Computed values

Compound	Symmetry	System	Functional	Remark	Surface energy [J m-2]
VMo8(110) slab	I4/mmm	film 13.2 angstroms in thickness	LDA (VWN)	doubtful: it includes the strain energy of another functional's geometry	3.2
Sr2AgAl(010) slab	P21/m	film 7.0 angstroms in thickness	r2SCAN	-	0.6
ScTi2Ru3(110) slab	P4/mmm	film 8.7 angstroms in thickness	r²SCAN+SOC	-	2.6
LiScPdSn(110) slab	F-43m	film 4.6 angstroms in thickness	HISS+SOC	doubtful: it includes the strain energy of another functional's geometry	1.1
MgScGa(10-10) slab	P63/mmc	film 16.4 angstroms in thickness	r2SCAN	-	1.7
Pd3Au4(010) slab	Immm	film 9.8 angstroms in thickness	optB88-vdW	doubtful: it includes the strain energy of another functional's geometry	1.6
CaAgSb(010) slab	Pnma	film 6.8 angstroms in thickness	r2SCAN	doubtful: it includes the strain energy of another functional's geometry	0.8
HfPd8Al2(001) slab	Immm	film 6.1 angstroms in thickness	PBEsol	-	1.8
Rh5Si3(010) slab	Pbam	film 5.1 angstroms in thickness	LDA	doubtful: it includes the strain energy of another functional's geometry	2.6
La2Pt2In(100) slab	P4/mbm	film 7.8 angstroms in thickness	MS0	doubtful: it includes the strain energy of another functional's geometry	1.2
La2Ni(110) slab	C2/m	film 14.0 angstroms in thickness	HSE06	doubtful: it includes the strain energy of another functional's geometry	0.8
Ra2TlTaO6(110) slab	Fm-3m	film 12.0 angstroms in thickness	r²SCAN+D3(BJ)	doubtful: it includes the strain energy of another functional's geometry	1.3
LaAuO	P4/nmm	(101) surface, 14.1 Å film	MS-PBEl	doubtful: it includes the strain energy of another functional's geometry	0.5
Rb2PdI6(101) slab	I4/m	film 6.3 angstroms in thickness	HSE06	-	0.0
V7W6(10-11) slab	R-3m	film 8.4 angstroms in thickness	HSE06	doubtful: it includes the strain energy of another functional's geometry	3.3
La2Al2Se	R-3m	(11-20) surface, 8.7 Å film	PBEsol	-	1.2
Al6PAs5(010) slab	Cm	film 6.0 angstroms in thickness	PBEsol	-	0.9
SrMgPd4Sn2(11-20) slab	R-3m	film 11.3 angstroms in thickness	r²SCAN+D3(BJ)-ATM	-	1.1
Mg2IrAl3(10-10) slab	P63/mmc	film 4.5 angstroms in thickness	MACE-MPA-0 (machine-learned potential)	-	1.0
Ni2AgCuIn8(110) slab	P422	film 9.3 angstroms in thickness	HSE06	doubtful: it includes the strain energy of another functional's geometry	0.6
VMoN	P4/nmm	(100) surface, 4.3 Å film	PBEsol	-	2.9
Mg2GeSe4	I-42m	(101) surface, 5.2 Å film	r2SCAN	-	0.2
CaTl2Br4(100) slab	C2/m	film 12.2 angstroms in thickness	SevenNet-0 (machine-learned potential)	-	0.0
InGa4P2Sb3(11-20) slab	R3m	film 8.4 angstroms in thickness	MACE-MPA-0 (machine-learned potential)	-	0.4
SrScCuTe3(010) slab	P21/m	film 4.2 angstroms in thickness	HSE06	-	0.3
Ti3VC2N2(010) slab	Cm	film 5.9 angstroms in thickness	MACE-MPA-0 (machine-learned potential)	-	2.9
HfCoSi(001) slab	Pnma	film 7.0 angstroms in thickness	r2SCAN	-	2.9
Sr8Ag(001) slab	I4/mmm	film 4.4 angstroms in thickness	PBEsol	-	0.4
CsI2Br(001) slab	Pnma	film 14.5 angstroms in thickness	TM	doubtful: it includes the strain energy of another functional's geometry	0.1
SrMgZnGa2	I-4m2	(100) surface, 4.4 Å film	r2SCAN	-	0.9
Ta2NbW2Mo4(100) slab	C2/m	film 6.4 angstroms in thickness	r2SCAN	-	3.5
LaMn2SiN(100) slab	Cmcm	film 3.8 angstroms in thickness	PET-OMat-S (machine-learned potential)	not the ground state	1.5